compound & space group & system & method & remark & result \\
\hline
GaBPSb & P3m1, No. 156 & neutral Sb vacancy (V$_{Sb}$), 36-atom cell & DD-RSH-CAM & doubtful & calculated widest gap in the density of states around E$_{F}$ 0.539 eV; calculated HOMO-LUMO energy gap ΔE$_{HL}$ 0.539 eV \\
Hf$_{2}$ZrS$_{4}$Se$_{2}$ & P3m1, No. 156 & I-on-Se substitution (I$_{Se}$) (next to 3 Hf), 1 in 8 & DD-r2SCANH & - & calculated widest gap in the density of states around E$_{F}$ 0.970 eV; calculated HOMO-LUMO energy gap ΔE$_{HL}$ 0.000 eV \\
BaWO$_{4}$ (barium tungstate) & C2/c, No. 15 & Zn-on-W substitution (Zn$_{W}$), 1 in 4 & r2SCAN & doubtful & calculated widest gap in the density of states around E$_{F}$ 3.046 eV \\
In$_{4}$Ga$_{2}$Te$_{3}$Se$_{3}$ & P3m1, No. 156 & neutral Se vacancy (V$_{Se}$) (site 1 of 3), 36-atom cell & HSE06+D3(BJ) & - & calculated widest gap in the density of states around E$_{F}$ 0.572 eV; calculated HOMO-LUMO energy gap ΔE$_{HL}$ 0.572 eV \\
Cd$_{4}$Hg$_{2}$Se$_{5}$Te & P3m1, No. 156 & - & HSE06 & - & calculated widest gap in the density of states around E$_{F}$ 0.401 eV; calculated HOMO-LUMO energy gap ΔE$_{HL}$ 0.401 eV \\
ordered ZnS$_{0.75}$Te$_{0.25}$ & R3m, No. 160 & neutral interstitial Zn (Zn$_{i}$), 48-atom cell & HSE06 & - & calculated widest gap in the density of states around E$_{F}$ 1.088 eV; calculated HOMO-LUMO energy gap ΔE$_{HL}$ 1.088 eV \\
Li$_{3}$AlGa$_{2}$O$_{6}$ & C2/m, No. 12 & Ni-on-Li substitution (Ni$_{Li}$) (site 2 of 2), 1 in 12 & HSE06 & doubtful & calculated widest gap in the density of states around E$_{F}$ 1.975 eV \\
Gd$_{3}$YO$_{6}$ & R$\bar{3}$, No. 148 & - & HISS & - & calculated widest gap in the density of states around E$_{F}$ 6.197 eV; calculated HOMO-LUMO energy gap ΔE$_{HL}$ 6.197 eV; largest local spin magnetic moment μ$_{spin}$ 6.918 μ_B \\
Sn$_{2}$S$_{3}$ (tin sesquisulfide) & - & Cl-on-S substitution (Cl$_{S}$) (2-fold site) in a sheet, 1 in 18 & HSE06 & - & calculated widest gap in the density of states around E$_{F}$ 1.487 eV; calculated HOMO-LUMO energy gap ΔE$_{HL}$ 0.000 eV \\
MgZn7S7Te & P1 & neutral S vacancy (site 3 of 7), 32-atom cell & HSE06 & - & calculated widest gap in the density of states around E$_{F}$ 1.821 eV; calculated HOMO-LUMO energy gap ΔE$_{HL}$ 1.821 eV \\
half-Heusler TiPdGe & - & neutral Ge-on-Ti antisite defect (Ge$_{Ti}$), 24-atom cell & r2SCAN & - & calculated widest gap in the density of states around E$_{F}$ 0.369 eV; calculated HOMO-LUMO energy gap ΔE$_{HL}$ 0.000 eV \\
CaSbO$_{4}$ & P$\bar{1}$, No. 2 & S-on-O substitution (S$_{O}$) (site 2 of 4), 1 in 16 & SG4 & - & calculated widest gap in the density of states around E$_{F}$ 2.374 eV; calculated HOMO-LUMO energy gap ΔE$_{HL}$ 2.374 eV \\